First-principles data

[MACE-MPA-0 (machine-learned potential)] RhCoAl2 [P4/mmm], +0.75% uniaxial strain along [100]: frequency of the lowest Γ-point optical mode (negative values denote imaginary frequencies) = 161.9 cm^-1
[DFT-PBE] ordered W0.5Mo0.5Se2, 2D sheet, εxx = +2.25%, other strain components zero, x ∥ shortest lattice vector: electron affinity (EA) = 3.90 eV
[DFT-PBEsol] ordered Hf0.25Zr0.75Se2 [C2/c]: theoretical density = 6.490 g cm⁻³, mean NN distance = 2.627 Å, a-axis lattice constant = 8.041 Å, lattice parameter b = 26.50 Å, c lattice constant = 6.570 Å, angle β between the conventional lattice vectors a and c = 127.6 °
[DFT-PBEsol] TiTa2W2Cr [C2/m]: E_form = -0.06 eV atom⁻¹